Calculated properties

Q: What does r2SCAN give for B4 Ti3 V1 (space group Cm, no. 8)?
A: The mean separation ⟨d⟩ between vanadium and its 7 closest neighbors is 2.339 Å and the mean separation ⟨d⟩ between titanium and its 7 closest neighbors is 2.356 Å.

Q: What does r2SCAN give for B4 Mo3 V1 (space group Pm, no. 6)?
A: The mean separation ⟨d⟩ between vanadium and its 7 closest neighbors is 2.307 Å and the mean separation ⟨d⟩ between molybdenum and its 7 closest neighbors is 2.340 Å.